Calculated properties

Compound  Symmetry  Case  Theory  Result
rock salt PbS  -  lead-site gold  HSE06  nearest-neighbor Au-S distance (charge state -1) 2.32 angstrom; displacement of Au from the lattice site in charge state -1 1.41 angstrom
zinc-blende ZnS  F-43m  interstitial Au  HSE06  nearest-neighbor Au-S distance (charge state +1) 2.27 angstrom; nearest-neighbor Au-S distance (charge state 0) 2.26 angstrom; nearest-neighbor Au-S distance (charge state -1) 2.27 angstrom